DFT results

Y2Al3Si2 [C2/m, monoclinic] (-3.6% biaxial strain in the (100) plane) was studied in mBEEF, where its computed band-gap energy equals 0.00 eV.
Within r²SCAN, SrZn2Au2Al2 [R-3m, rhombohedral] is found to have a computed band-gap energy of 0.00 eV.
NbSn2PtTe7Se [Pm, monoclinic] was studied in HSE, where its computed band-gap energy equals 0.00 eV.
CrSiO3 [Pmma, orthorhombic] was studied in DD-r2SCANH (remark: not the ground state), where its computed band-gap energy equals 4.45 eV.